Relaxed structures from a DFT study of an O vacancy near the interface of HfO2 on Si(001)

They can include metastable forms and reference structures, such as a clean host or a free molecule. Learned potentials proposed many of the starting structures, and made any amorphous part.

A reaction's end (H6Hf39O89Si104, charge +2), relaxed in r2SCAN:
238
Lattice="10.8885 0 0 0 10.8885 0 -0.3885 -0.5417 31.6355" pbc="T T T"
O 1.322 9.364 0.156
O 1.203 4.162 0.255
Si 7.639 8.38 0.386
Si 0.156 10.495 0.415
Si 5.351 10.703 0.429
Si 2.411 3.082 0.534
Si 7.441 3.186 0.718
Si 5.823 4.979 0.726
Si 10.879 5.197 0.651
Si 2.383 8.228 0.676
Si 1.239 1.327 1.672
Si 9.321 9.485 1.69
Si 6.534 1.342 1.823
Si 9.306 4.028 1.905
Si 3.972 4.114 1.924
Si 6.695 6.799 1.893
Si 3.921 9.5 1.873
Si 1.142 6.756 1.965
Si 8.01 -0.009 3.097
Si 10.727 2.613 3.13
Si 2.552 0.026 3.163
Si 5.282 8.132 3.217
Si 10.628 8.162 3.191
Si 5.22 2.665 3.269
Si 2.59 5.454 3.265
Si 8.058 5.475 3.277
Si 9.355 1.315 4.523
Si 1.189 4.027 4.512
Si 1.158 9.535 4.504
Si 6.663 9.528 4.511
Si 3.875 1.324 4.61
Si 6.633 4.074 4.554
Si 3.915 6.818 4.612
Si 9.383 6.811 4.638
Si 5.291 -0.029 5.899
Si 10.7 -0.024 5.903
Si 2.524 2.705 5.928
Si 8.009 2.703 5.886
Si 5.279 5.432 5.932
Si 10.76 5.41 5.908
Si 2.521 8.184 5.902
Si 7.987 8.178 5.92
Si 9.371 4.067 7.246
Si 1.162 1.345 7.268
Si 6.64 1.346 7.26
Si 3.903 4.069 7.274
Si 1.205 6.787 7.279
Si 6.638 6.814 7.276
Si 3.911 9.518 7.254
Si 9.35 9.515 7.284
Si 2.552 -0.005 8.597
Si 7.989 -0.012 8.637
Si 5.273 2.707 8.618
Si 10.713 2.719 8.625
Si 2.565 5.432 8.646
Si 8.023 5.446 8.594
Si 10.709 8.143 8.625
Si 5.26 8.162 8.625
Si 6.651 4.099 9.937
Si 1.204 9.515 9.949
Si 3.889 1.35 9.974
Si 9.355 1.362 9.975
Si 1.192 4.066 10
Si 3.937 6.79 9.997
Si 9.364 6.779 10
Si 6.606 9.525 10.002
Si 10.744 0.002 11.295
Si 7.997 2.753 11.296
Si 5.314 5.426 11.34
Si 7.954 8.118 11.331
Si 2.554 8.158 11.31
Si 5.235 0.02 11.356
Si 2.546 2.696 11.365
Si -0.138 5.437 11.37
Si 6.587 1.469 12.648
Si 9.353 9.52 12.573
Si 1.18 1.333 12.738
Si 3.947 4.061 12.684
Si 9.36 4.072 12.696
Si 1.26 6.799 12.715
Si 3.878 9.505 12.698
Si 6.629 6.763 12.768
Si 7.989 0.063 13.818
Si 10.702 8.179 13.942
Si 2.506 -0.066 14.103
Si 10.697 2.711 14.081
Si 5.286 2.801 14.147
Si 8.039 5.39 14.117
Si 2.704 5.45 14.073
Si 5.206 8.14 14.07
Si 6.653 9.621 15.151
Si 9.226 1.333 15.323
Si 3.995 1.24 15.427
Si 1.206 4.171 15.369
Si 9.48 6.771 15.368
Si 1.117 9.428 15.442
Si 6.691 4.132 15.624
Si 3.972 6.8 15.62
Si 8.075 8.304 16.373
Si 2.419 2.54 16.468
Si 10.287 10.575 16.57
Si 0.324 5.889 16.736
Si 2.005 7.627 16.668
Si 5.536 -0.001 16.766
Si 7.681 2.333 16.815
Si 5.859 5.98 16.976
O 6.852 7.401 17.161
O 9.126 9.433 17.165
O 6.57 1.182 17.303
O 2.051 2.138 17.958
H 8.369 2.83 18.029
H 4.47 3.575 18.031
O 4.981 9.898 17.956
O 10.514 0.365 18.051
H 3.909 4.073 18.106
H 2.179 8.037 18.079
O -0.037 5.404 18.227
O 5.729 5.844 18.608
Hf 5.926 8.02 19.19
O 7.709 8.894 19.267
Hf 9.184 10.216 19.325
Hf 0.95 1.386 19.494
O 1.65 10.292 19.537
O 3.879 7.914 19.633
Hf 3.643 10.034 19.711
O 10.55 2.843 19.791
O 8.056 0.897 19.877
O 4.337 1.087 19.901
O 8.536 6.135 19.854
Hf 10.092 4.856 19.991
O 6.004 3.026 20.078
O 10.106 8.734 20.29
Hf 3.999 3.167 20.431
O 2.52 4.553 20.504
Hf 6.845 4.949 20.542
O 5.5 9.712 20.591
O 8.51 3.776 20.728
O 10.466 0.374 20.786
Hf 6.241 0.877 20.79
O 6.511 7.17 20.858
O 2.119 2.009 21.027
O 4.837 5.06 21.15
Hf 3.316 6.619 21.202
Hf 8.425 7.849 21.219
Hf 9.195 1.992 21.424
O 0.353 5.292 21.537
Hf 0.847 9.573 21.49
O 1.521 7.647 21.601
O 2.938 10.076 21.626
O 7.697 9.845 21.81
O 7.288 1.907 22.211
Hf 1.624 3.827 22.319
O 4.11 2.832 22.374
O 9.146 6.342 22.424
O 4.392 7.69 22.378
O 5.224 0.396 22.635
O -0.236 2.835 22.566
O 6.925 4.926 22.568
Hf 3.18 0.812 22.822
O 10.194 8.73 22.836
Hf 5.727 9.088 22.782
O 3.026 5.427 22.968
Hf 0.168 6.771 23.034
O 1.082 -0.222 23.249
Hf 5.035 4.548 23.33
O 7.46 7.981 23.286
O 9.241 0.778 23.382
O 2.021 2.267 23.669
Hf 8.64 9.769 23.741
Hf 0.203 1.487 24.12
Hf 6.787 1.496 24.146
O 0.857 5.042 24.074
Hf 7.866 6.024 24.069
O 1.633 7.736 24.365
O 6.734 10.36 24.381
O 3.285 -0.259 24.536
O 6.019 3.269 24.493
O 5.749 6.033 24.544
O 5.003 8.632 24.775
O 9.939 6.673 24.857
Hf 2.621 6.007 24.996
O 3.689 4.263 25.135
O 8.567 4.433 25.239
Hf 1.643 9.563 25.335
O 5.128 1.324 25.596
O 0.274 2.873 25.561
O 8.901 9.627 25.715
O 0.717 0.401 25.805
O 8.021 1.52 25.77
Hf 10.531 4.811 25.805
O 7.667 7.058 25.879
Hf 4.757 10.281 25.959
Hf 5.694 7.289 26.14
Hf 4.418 3.002 26.451
O 3.673 6.873 26.5
O 1.424 5.683 26.577
Hf 9.421 7.781 26.615
O 0.367 8.703 26.771
O 3.044 9.508 26.831
Hf 7.813 3.306 26.877
O 5.961 4.22 26.924
O 6.243 9.229 27.063
Hf 8.028 -0.123 27.337
Hf 0.5 1.841 27.392
O 2.533 2.709 27.359
O 9.794 3.396 27.375
O 9.905 6.002 27.531
O 9.831 0.518 27.886
O 4.496 0.34 27.973
O 7.086 1.705 28.008
O 6.144 6.761 28.135
Hf 2.371 6.709 28.165
O 8.906 8.923 28.236
O 1.441 0.243 28.571
O 3.704 5.31 28.681
Hf -0.062 9.746 28.736
O 4.756 2.968 28.772
O 7.846 4.329 28.76
Hf 5.884 4.917 28.907
Hf 3.13 9.962 28.887
Hf 10.119 4.643 29.047
O 1.645 8.498 29.045
O 0.557 2.999 29.105
O 6.945 -0.424 29.213
Hf 2.532 3.646 29.172
O 1.227 5.397 29.2
O 4.362 8.424 29.219
Hf 6.358 8.499 29.218
Hf 5.652 1.186 29.309
O 7.49 7.356 30.492
O 10.199 10.279 30.538
O 4.405 -0.056 30.639
O 2.8 2.434 30.741
O 5.35 4.881 30.807
H 7.248 2.311 30.866
O 9.78 5.149 30.925
H 2.648 7.011 31.154
O 6.077 9.012 31.56

A reaction's end (H6Hf39O89Si104, charge +2), relaxed in r2SCAN:
238
Lattice="10.8885 0 0 0 10.8885 0 -0.3885 -0.5417 31.6355" pbc="T T T"
O 1.321 9.356 0.15
O 1.198 4.146 0.245
Si 7.624 8.36 0.38
Si 0.151 10.484 0.414
Si 5.328 10.669 0.434
Si 2.416 3.077 0.531
Si 7.432 3.17 0.717
Si 5.82 4.968 0.713
Si -0.008 5.186 0.652
Si 2.373 8.218 0.692
Si 1.236 1.321 1.673
Si 9.308 9.476 1.687
Si 6.516 1.326 1.818
Si 9.299 4.022 1.905
Si 3.967 4.114 1.927
Si 6.685 6.785 1.894
Si 3.906 9.488 1.898
Si 1.131 6.746 1.978
Si 7.998 -0.018 3.103
Si 10.723 2.61 3.138
Si 2.54 0.023 3.181
Si 5.279 8.121 3.233
Si 10.614 8.155 3.202
Si 5.21 2.657 3.274
Si 2.583 5.449 3.28
Si 8.05 5.466 3.286
Si 9.345 1.312 4.533
Si 1.182 4.023 4.533
Si 1.144 9.53 4.522
Si 6.656 9.522 4.53
Si 3.867 1.323 4.629
Si 6.624 4.065 4.568
Si 3.907 6.813 4.632
Si 9.371 6.806 4.655
Si 5.284 -0.03 5.924
Si 10.69 -0.023 5.923
Si 8.002 2.7 5.907
Si 10.752 5.41 5.934
Si 2.513 8.183 5.925
Si 7.979 8.176 5.947
Si 2.518 2.706 5.955
Si 5.271 5.427 5.953
Si 1.152 1.346 7.296
Si 6.634 1.347 7.291
Si 3.897 4.071 7.308
Si 9.361 4.064 7.277
Si 1.198 6.789 7.311
Si 6.627 6.811 7.303
Si 3.901 9.519 7.284
Si 9.343 9.519 7.314
Si 2.543 -0.001 8.631
Si 8.011 5.446 8.629
Si 7.985 -0.007 8.675
Si 5.27 2.713 8.657
Si 10.707 2.719 8.662
Si 2.561 5.438 8.685
Si 5.25 8.16 8.659
Si 10.705 8.151 8.662
Si 3.878 1.361 10.01
Si 9.351 1.366 10.026
Si 1.186 4.069 10.039
Si 6.646 4.105 9.988
Si 3.929 6.796 10.049
Si 9.356 6.783 10.032
Si 1.199 9.523 9.998
Si 6.597 9.529 10.034
Si 5.224 0.025 11.386
Si 10.748 0.013 11.358
Si 2.54 2.707 11.415
Si 8.004 2.77 11.355
Si 5.301 5.427 11.4
Si 10.742 5.446 11.407
Si 7.946 8.123 11.367
Si 2.549 8.17 11.371
Si 9.348 9.515 12.62
Si 6.567 1.48 12.678
Si 1.18 1.354 12.808
Si 3.926 4.073 12.756
Si 9.38 4.085 12.763
Si 1.247 6.799 12.767
Si 6.629 6.772 12.816
Si 3.866 9.537 12.754
Si 7.979 0.075 13.837
Si 10.686 8.168 14.008
Si 5.197 8.158 14.106
Si 2.525 -0.022 14.185
Si -0.15 2.764 14.173
Si 5.261 2.78 14.201
Si 2.655 5.446 14.157
Si 8.047 5.405 14.176
Si 6.652 9.636 15.18
Si 9.215 1.368 15.32
Si 1.26 4.127 15.546
Si 9.492 6.758 15.479
Si 1.116 9.443 15.469
Si 3.93 1.306 15.553
Si 6.669 4.141 15.642
Si 3.95 6.827 15.651
Si 8.071 8.324 16.41
Si 10.289 -0.266 16.553
Si 1.994 7.656 16.728
Si 5.533 0.046 16.768
Si 7.678 2.356 16.828
Si 2.863 2.955 16.83
Si 0.353 5.877 16.866
Si 5.816 5.979 16.985
H 3.952 3.957 17.118
O 6.817 7.424 17.185
O 9.126 9.493 17.184
O 6.592 1.191 17.352
O 10.521 0.453 18.033
H 8.378 2.857 18.036
O 4.999 9.949 17.997
H 2.186 8.12 18.12
O 2.409 2.478 18.365
O 0.081 5.428 18.42
O 5.715 5.854 18.631
Hf 5.941 8.065 19.155
H 1.939 4.977 19.262
O 7.731 8.904 19.25
Hf 9.18 10.261 19.296
Hf 0.949 1.486 19.427
O 1.675 10.414 19.494
O 3.905 7.994 19.635
Hf 3.641 10.076 19.685
O 10.478 2.879 19.796
O 2.771 4.956 19.762
O 8.477 6.136 19.765
O 8.04 0.918 19.897
O 4.252 1.123 20.001
O 5.886 3.035 20.037
Hf 10.041 4.894 20.139
Hf 3.865 3.212 20.213
O 10.145 8.76 20.194
Hf 6.78 4.981 20.466
O 5.516 9.79 20.611
O 8.431 3.782 20.714
O 10.484 0.406 20.78
Hf 6.204 0.987 20.762
O 6.508 7.223 20.857
O 1.994 2.244 20.995
O 4.764 5.065 21.118
Hf 8.495 7.816 21.143
Hf 3.336 6.697 21.156
Hf 9.198 2.009 21.409
O 0.65 5.147 21.481
O 1.519 7.657 21.523
Hf 0.803 9.585 21.455
O 2.863 10.128 21.621
O 7.791 9.755 21.767
O 7.289 1.943 22.192
O 9.299 6.162 22.209
O 3.872 2.963 22.273
O 4.399 7.741 22.363
O 6.9 4.943 22.503
O 5.245 0.485 22.633
O -0.241 2.8 22.642
Hf 1.69 3.703 22.571
O 10.176 8.583 22.709
Hf 5.834 9.047 22.692
Hf 3.243 0.796 22.803
O 2.991 5.464 22.908
Hf 0.263 6.686 22.955
O 7.554 7.871 23.223
O 0.927 -0.378 23.33
Hf 5.009 4.551 23.252
O 9.178 0.75 23.372
Hf 8.705 9.694 23.686
O 2 2.085 23.767
Hf 7.903 5.954 24.011
Hf 6.836 1.434 24.121
O 0.883 4.975 24.108
Hf 0.122 1.39 24.166
O 6.803 10.295 24.236
O 1.634 7.69 24.316
O 5.873 3.152 24.356
O 3.298 -0.308 24.483
O 5.784 5.964 24.522
O 5.078 8.602 24.742
O 9.942 6.604 24.761
Hf 2.642 6.008 25.001
O 3.649 4.229 25.056
O 8.565 4.366 25.227
Hf 1.625 9.532 25.287
O 5.204 1.232 25.63
O 0.247 2.826 25.557
O 8.913 9.594 25.672
O 0.74 0.369 25.838
O 8.035 1.477 25.776
Hf 10.53 4.778 25.802
O 7.708 7.004 25.817
Hf 4.734 10.208 25.951
Hf 5.747 7.249 26.099
Hf 4.444 2.96 26.356
O 3.718 6.857 26.472
O 1.448 5.69 26.568
Hf 9.447 7.75 26.571
O 0.376 8.664 26.712
O 3.024 9.483 26.806
Hf 7.855 3.249 26.925
O 5.99 4.136 26.87
O 6.256 9.184 27.038
Hf 8.037 -0.174 27.335
O 2.57 2.669 27.317
Hf 0.526 1.812 27.399
O 9.835 3.384 27.396
O 9.923 5.977 27.504
O 9.84 0.489 27.875
O 4.508 0.266 27.979
O 7.128 1.648 28.038
O 6.173 6.711 28.1
Hf 2.443 6.71 28.166
O 8.937 8.881 28.193
O 1.449 0.216 28.58
O 3.751 5.266 28.631
O 4.782 2.912 28.748
Hf -0.064 9.714 28.735
O 7.852 4.29 28.753
Hf 5.894 4.862 28.885
Hf 3.119 9.933 28.887
Hf 10.203 4.644 29.05
O 1.623 8.469 29.022
O 0.613 2.983 29.097
Hf 2.593 3.606 29.142
O 4.294 8.312 29.144
O 6.941 -0.5 29.199
O 1.286 5.384 29.186
Hf 6.307 8.439 29.208
Hf 5.663 1.128 29.306
O 7.467 7.338 30.479
O 10.198 10.252 30.526
O 4.384 -0.129 30.613
O 2.822 2.431 30.741
O 5.361 4.856 30.782
H 7.234 2.288 30.863
O 9.807 5.146 30.908
H 2.644 7.005 31.169
O 6.035 8.967 31.545

A reaction's end (H6Hf39O89Si104, charge +2), relaxed in r2SCAN:
238
Lattice="10.8885 0 0 0 10.8885 0 -0.3885 -0.5417 31.6355" pbc="T T T"
O 1.205 4.156 0.245
O 1.322 9.363 0.151
Si 7.633 8.366 0.379
Si 0.153 10.492 0.415
Si 5.342 10.684 0.433
Si 2.413 3.076 0.531
Si 7.438 3.178 0.716
Si 5.82 4.971 0.724
Si -0.006 5.191 0.651
Si 2.378 8.224 0.679
Si 1.239 1.323 1.672
Si 9.316 9.477 1.684
Si 6.529 1.332 1.817
Si 9.306 4.022 1.901
Si 3.969 4.109 1.924
Si 6.693 6.79 1.891
Si 3.915 9.492 1.881
Si 1.139 6.751 1.967
Si 8.007 -0.016 3.095
Si 10.727 2.61 3.131
Si 2.55 0.024 3.167
Si 5.284 8.126 3.22
Si 10.623 8.157 3.191
Si 5.218 2.658 3.266
Si 2.588 5.45 3.266
Si 8.059 5.469 3.276
Si 9.353 1.311 4.521
Si 1.188 4.024 4.516
Si 1.154 9.531 4.504
Si 6.663 9.523 4.515
Si 3.875 1.322 4.614
Si 6.632 4.068 4.552
Si 3.914 6.814 4.612
Si 9.381 6.807 4.64
Si 5.292 -0.032 5.904
Si 10.699 -0.025 5.903
Si 2.525 2.705 5.934
Si 8.008 2.7 5.886
Si 5.278 5.428 5.93
Si 10.76 5.409 5.913
Si 2.521 8.183 5.902
Si 7.987 8.175 5.927
Si 9.37 4.063 7.25
Si 1.161 1.343 7.271
Si 6.642 1.346 7.265
Si 3.906 4.072 7.279
Si 1.207 6.788 7.283
Si 6.635 6.808 7.277
Si 3.909 9.515 7.257
Si 9.352 9.516 7.288
Si 2.55 -0.007 8.601
Si 7.995 -0.008 8.643
Si 5.278 2.712 8.624
Si 10.714 2.717 8.629
Si 8.019 5.441 8.598
Si 10.715 8.148 8.631
Si 5.257 8.158 8.627
Si 2.569 5.436 8.652
Si 3.886 1.359 9.97
Si 9.36 1.363 9.99
Si 1.196 4.065 9.998
Si 6.659 4.094 9.955
Si 3.935 6.794 10.011
Si 9.364 6.78 9.993
Si 1.206 9.519 9.965
Si 6.604 9.527 9.995
Si -0.134 0.012 11.318
Si 5.238 0.029 11.341
Si 8.011 2.754 11.324
Si 5.31 5.42 11.349
Si 7.959 8.126 11.322
Si 2.558 8.167 11.335
Si 2.543 2.696 11.37
Si 10.747 5.437 11.359
Si 9.352 9.522 12.579
Si 6.585 1.457 12.654
Si 3.943 4.053 12.694
Si 9.398 4.068 12.716
Si 1.246 6.789 12.713
Si 3.873 9.555 12.702
Si 1.185 1.348 12.769
Si 6.64 6.767 12.753
Si 7.989 0.056 13.835
Si 10.694 8.176 13.945
Si 5.223 8.179 14.024
Si 2.538 -0.013 14.149
Si -0.147 2.744 14.14
Si 2.651 5.411 14.072
Si 8.059 5.399 14.103
Si 5.263 2.76 14.151
Si 6.657 9.613 15.183
Si 9.224 1.356 15.318
Si 9.493 6.762 15.391
Si 1.12 9.447 15.412
Si 3.942 1.307 15.532
Si 1.283 4.099 15.49
Si 3.92 6.854 15.497
Si 6.69 4.12 15.559
Si 8.086 8.29 16.403
Si 10.303 10.597 16.54
Si 2 7.654 16.648
Si 0.36 5.875 16.734
Si 5.793 6.023 16.724
Si 5.523 0.025 16.76
Si 7.67 2.347 16.816
Si 2.851 2.928 16.833
H 3.911 3.966 17.145
O 6.835 7.335 17.196
O 9.151 9.447 17.167
O 6.584 1.181 17.319
O 10.573 0.393 18.022
H 8.349 2.867 18.028
H 2.243 8.078 18.044
O 4.995 9.903 17.969
O 0.006 5.435 18.249
O 2.415 2.39 18.337
O 5.482 5.814 18.418
H 4.573 5.557 18.621
Hf 5.93 8.109 19.172
O 7.739 8.901 19.247
Hf 9.237 10.223 19.298
Hf 1.013 1.412 19.451
O 1.661 10.298 19.513
O 3.886 7.879 19.621
Hf 3.631 10.011 19.71
O 10.569 2.817 19.765
O 8.534 6.061 19.828
O 8.08 0.868 19.877
O 4.338 1.03 19.961
Hf 10.124 4.824 19.978
O 5.981 2.994 20.064
Hf 3.938 3.111 20.335
O 10.103 8.717 20.288
O 2.499 4.536 20.506
Hf 6.888 4.881 20.6
O 5.517 9.679 20.579
O 6.523 7.094 20.738
O 10.498 0.355 20.765
Hf 6.258 0.868 20.791
O 8.547 3.731 20.76
O 4.83 5.051 21.04
O 2.089 1.949 21.084
Hf 3.312 6.613 21.214
Hf 8.41 7.83 21.187
Hf 9.227 1.945 21.429
Hf 0.845 9.568 21.488
O 0.351 5.264 21.551
O 1.515 7.632 21.592
O 2.942 10.034 21.626
O 7.682 9.827 21.812
O 7.309 1.882 22.217
O 4.058 2.85 22.311
Hf 1.645 3.798 22.327
O 9.13 6.332 22.404
O 4.438 7.657 22.362
O 5.225 0.399 22.63
O -0.212 2.806 22.568
O 6.91 4.885 22.577
Hf 3.177 0.808 22.797
O 10.2 8.716 22.833
Hf 5.719 9.098 22.807
O 3.035 5.425 22.962
Hf 0.162 6.75 23.021
O 1.092 -0.237 23.247
O 7.438 7.953 23.249
Hf 5.001 4.53 23.309
O 9.264 0.742 23.375
O 2.044 2.247 23.704
Hf 8.644 9.744 23.729
Hf 0.217 1.472 24.127
O 0.863 5.028 24.076
Hf 7.867 6.011 24.075
Hf 6.785 1.475 24.152
O 1.632 7.723 24.35
O 6.738 10.342 24.373
O 3.299 -0.276 24.523
O 5.938 3.221 24.457
O 5.758 5.999 24.54
O 9.931 6.651 24.843
O 5.003 8.611 24.775
Hf 2.61 6.002 25.002
O 3.681 4.263 25.123
O 8.556 4.413 25.243
Hf 1.647 9.553 25.322
O 5.154 1.292 25.635
O 0.269 2.861 25.562
O 8.894 9.615 25.707
O 0.73 0.389 25.808
O 8.021 1.513 25.766
Hf 10.53 4.799 25.805
O 7.67 7.061 25.859
Hf 4.743 10.258 25.974
Hf 5.697 7.263 26.135
Hf 4.425 2.993 26.428
O 3.673 6.866 26.496
O 1.421 5.68 26.583
Hf 9.431 7.773 26.61
O 0.365 8.694 26.752
O 3.029 9.499 26.832
Hf 7.83 3.284 26.903
O 5.977 4.193 26.91
O 6.233 9.2 27.063
Hf 8.029 -0.146 27.339
O 2.543 2.693 27.349
Hf 0.508 1.829 27.394
O 9.809 3.392 27.382
O 9.902 5.993 27.528
O 9.831 0.509 27.877
O 4.495 0.306 27.987
O 7.1 1.679 28.021
O 6.147 6.736 28.126
Hf 2.395 6.708 28.176
O 8.914 8.913 28.227
O 1.441 0.234 28.574
O 3.719 5.288 28.666
Hf -0.066 9.737 28.739
O 4.767 2.944 28.761
O 7.85 4.309 28.768
Hf 5.887 4.892 28.906
Hf 3.119 9.95 28.9
O 1.628 8.487 29.041
O 0.572 2.99 29.103
Hf 10.144 4.642 29.052
O 6.937 -0.457 29.209
Hf 2.548 3.629 29.166
O 1.245 5.39 29.201
O 4.321 8.37 29.191
Hf 6.324 8.473 29.218
Hf 5.655 1.162 29.313
O 7.476 7.343 30.482
O 10.197 10.275 30.535
O 4.393 -0.091 30.63
O 2.809 2.424 30.739
O 5.349 4.87 30.802
H 7.237 2.302 30.861
O 9.789 5.15 30.921
H 2.646 7.011 31.155
O 6.057 8.988 31.55

A reaction's end (H6Hf39O89Si104, charge +2), relaxed in r2SCAN:
238
Lattice="10.8885 0 0 0 10.8885 0 -0.3885 -0.5417 31.6355" pbc="T T T"
O 1.34 9.371 0.146
O 1.222 4.172 0.235
Si 7.652 8.377 0.385
Si 0.166 10.493 0.417
Si 5.361 10.696 0.424
Si 2.414 3.077 0.541
Si -0.002 5.194 0.643
Si 7.45 3.184 0.717
Si 5.832 4.977 0.727
Si 2.394 8.23 0.677
Si 1.245 1.327 1.679
Si 9.332 9.484 1.693
Si 6.543 1.339 1.82
Si 9.319 4.027 1.906
Si 3.981 4.113 1.925
Si 6.706 6.799 1.892
Si 3.934 9.5 1.875
Si 1.148 6.757 1.96
Si 8.023 -0.006 3.1
Si 10.739 2.617 3.14
Si 2.568 0.03 3.168
Si 5.299 8.136 3.222
Si 10.641 8.163 3.196
Si 5.234 2.666 3.27
Si 2.599 5.458 3.265
Si 8.074 5.478 3.279
Si 9.368 1.318 4.53
Si 1.205 4.032 4.522
Si 1.174 9.538 4.509
Si 6.68 9.531 4.519
Si 3.892 1.329 4.619
Si 6.648 4.077 4.557
Si 3.929 6.821 4.614
Si 9.398 6.814 4.644
Si 5.311 -0.022 5.91
Si 10.72 -0.017 5.91
Si 2.545 2.714 5.94
Si 8.027 2.709 5.893
Si 5.296 5.438 5.936
Si 10.779 5.418 5.919
Si 2.54 8.191 5.908
Si 8.006 8.185 5.931
Si 1.182 1.351 7.279
Si 6.662 1.356 7.273
Si 3.926 4.079 7.288
Si 9.39 4.072 7.257
Si 1.227 6.796 7.291
Si 6.656 6.819 7.284
Si 3.93 9.524 7.265
Si 9.372 9.524 7.296
Si 2.574 0.003 8.611
Si 5.3 2.722 8.636
Si 10.738 2.729 8.638
Si 8.041 5.452 8.605
Si 5.28 8.168 8.636
Si 10.737 8.157 8.64
Si 8.016 0.002 8.651
Si 2.591 5.446 8.662
Si 3.911 1.366 9.984
Si 9.383 1.376 9.996
Si 1.22 4.075 10.013
Si 6.679 4.112 9.964
Si 3.961 6.802 10.022
Si 9.39 6.786 10.005
Si 1.233 9.525 9.975
Si 6.627 9.538 10.006
Si -0.105 0.026 11.322
Si 8.037 2.773 11.327
Si 7.978 8.129 11.327
Si 2.589 8.175 11.347
Si 5.26 0.036 11.36
Si 2.577 2.713 11.385
Si -0.11 5.449 11.379
Si 5.333 5.432 11.37
Si 9.378 9.528 12.567
Si 6.601 1.489 12.656
Si 3.97 4.069 12.728
Si 9.416 4.084 12.729
Si 1.292 6.793 12.736
Si 3.903 9.551 12.728
Si 1.22 1.359 12.774
Si 6.658 6.785 12.775
Si 8.007 0.07 13.8
Si -0.16 8.191 13.933
Si -0.106 2.764 14.136
Si 2.702 5.432 14.131
Si 8.074 5.414 14.119
Si 5.239 8.174 14.074
Si 2.57 -0.003 14.161
Si 5.297 2.781 14.188
Si 6.683 9.652 15.168
Si 9.272 1.342 15.268
Si 9.527 6.783 15.372
Si 1.16 9.443 15.411
Si 1.312 4.098 15.518
Si 3.97 1.311 15.559
Si 6.717 4.156 15.609
Si 4.002 6.832 15.605
Si 8.118 8.324 16.356
Si 10.344 -0.283 16.517
Si 7.74 2.347 16.745
Si 0.381 5.895 16.725
Si 2.036 7.657 16.66
Si 5.567 0.039 16.788
Si 2.896 2.939 16.864
Si 5.87 6.01 16.948
H 3.942 3.983 17.151
O 6.901 7.431 17.168
O 9.175 9.47 17.163
O 6.624 1.226 17.326
O 10.593 0.435 17.993
H 8.439 2.838 17.963
O 5.058 9.919 18.021
H 2.194 8.117 18.059
O -0.008 5.466 18.242
O 2.495 2.388 18.392
O 5.716 5.933 18.591
H 6.324 2.675 18.977
Hf 5.913 8.031 19.146
Hf 9.23 10.251 19.242
O 7.676 8.996 19.308
Hf 0.996 1.437 19.444
O 5.884 3.325 19.54
O 1.671 10.338 19.518
O 3.85 7.89 19.618
Hf 3.643 10.014 19.716
O 10.571 2.872 19.789
O 8.56 6.211 19.834
O 8.052 0.892 19.853
O 4.538 1.008 20.017
Hf 10.088 4.882 19.951
O 10.097 8.771 20.244
Hf 3.916 3.101 20.312
O 2.468 4.492 20.509
Hf 6.835 5.072 20.469
O 8.435 3.786 20.589
O 10.464 0.408 20.74
O 5.409 9.525 20.693
O 6.523 7.173 20.837
Hf 6.349 0.47 20.921
O 2.122 1.932 21.06
O 4.814 4.984 21.06
Hf 3.261 6.553 21.145
Hf 8.439 7.88 21.2
Hf 9.155 2.022 21.357
O 0.327 5.292 21.522
Hf 0.827 9.59 21.466
O 1.494 7.646 21.575
O 2.921 10.058 21.627
O 7.589 9.873 21.849
O 7.22 1.882 22.127
O 4.15 2.776 22.281
Hf 1.582 3.798 22.309
O 9.116 6.342 22.401
O 4.354 7.541 22.383
O 6.895 4.952 22.498
O 10.599 2.82 22.553
O 5.226 0.287 22.722
Hf 3.188 0.807 22.804
O 10.118 8.723 22.773
O 3 5.359 22.931
Hf 5.639 8.943 22.868
Hf 0.142 6.766 23.018
O 1.039 -0.252 23.234
Hf 5.026 4.506 23.263
O 7.434 7.971 23.283
O 9.167 0.761 23.365
O 2 2.243 23.651
Hf 8.591 9.75 23.78
O 0.831 5.022 24.046
Hf 0.168 1.454 24.092
Hf 6.771 1.468 24.11
Hf 7.839 5.995 24.051
O 1.615 7.711 24.345
O 6.069 3.259 24.4
O 3.257 -0.271 24.538
O 5.734 6.002 24.523
O 6.713 10.324 24.487
O 9.919 6.655 24.836
O 4.934 8.581 24.789
Hf 2.61 5.965 24.964
O 3.687 4.219 25.104
O 8.547 4.416 25.212
Hf 1.636 9.535 25.338
O 0.252 2.839 25.535
O 5.102 1.343 25.568
O 8.933 9.607 25.716
O 0.684 0.368 25.782
O 8.002 1.502 25.751
Hf 10.511 4.779 25.783
O 7.649 7.045 25.859
Hf 4.761 10.281 25.947
Hf 5.675 7.239 26.155
Hf 4.363 2.976 26.469
O 1.406 5.643 26.542
O 3.649 6.821 26.484
Hf 9.413 7.744 26.613
Hf 7.783 3.28 26.849
O 0.365 8.652 26.77
O 3.047 9.475 26.822
O 5.928 4.189 26.897
O 6.217 9.185 27.053
Hf 8.01 -0.143 27.323
O 9.767 3.365 27.346
Hf 0.47 1.809 27.376
O 2.492 2.689 27.363
O 9.884 5.964 27.51
O 4.484 0.327 27.947
O 9.809 0.487 27.881
O 7.073 1.682 27.992
Hf 2.332 6.671 28.14
O 6.125 6.725 28.135
O 8.89 8.892 28.225
O 1.425 0.211 28.544
O 7.822 4.301 28.738
O 3.667 5.277 28.676
Hf -0.075 9.718 28.738
O 4.734 2.942 28.763
Hf 5.852 4.878 28.9
Hf 3.124 9.929 28.871
Hf 10.073 4.605 29.036
O 1.64 8.467 29.033
O 0.512 2.962 29.098
O 6.934 -0.446 29.187
Hf 2.482 3.621 29.183
O 1.186 5.366 29.172
O 4.368 8.415 29.221
Hf 6.361 8.475 29.219
Hf 5.639 1.163 29.3
O 7.505 7.349 30.49
O 10.202 10.263 30.534
O 4.411 -0.067 30.626
O 2.788 2.41 30.737
O 5.355 4.87 30.801
H 7.241 2.308 30.86
O 9.774 5.126 30.912
H 2.656 7.012 31.153
O 6.087 9.006 31.545
